crystal; symmetry; theory; remark; result
Hg6SSeTe4; C2, monoclinic; DFT (LDA); doubtful: it relaxed to a cell whose proportions differ from the given one's by over 8%; formation energy -0.19 eV/atom
ordered Cd0.25Hg0.75O; Pm, monoclinic; rVV10; -; conduction-band effective mass 1.08 m₀
ordered CuAlSe0.5S0.5Te; C2, monoclinic; r2SCAN+D3(BJ)-ATM; -; conduction-band effective mass 0.22 m₀
ZnC4H4S4; C2, monoclinic; DFT-r2SCAN; doubtful; conduction-band effective mass 2.06 m₀